| formula | system | method | remark | harmonic freq. (intensity-weighted avg.) [cm^-1] |
|---|---|---|---|---|
| amorphous SiO2 with 4.1 OH per nm² | band of the Si-O stretch of OH bonded to Si (mixed with the antisymmetric Si-O stretch of O bonded to two Si; the lower in wavenumber of 2 such; 2 modes per cell) at the reacting site after the step O-H* + O-SiMe2(NMe2)* → (O)2SiMe2* + HNMe2 (earlier: SiMe2(NMe2)2 binds at O-H and loses NMe2 as HNMe2), 1.5 nm² cell | rev-vdW-DF2 | such values missed their lab check in r2SCAN+rVV10; one small patch, and a learned potential made the glass; the product may have lower forms | 954 |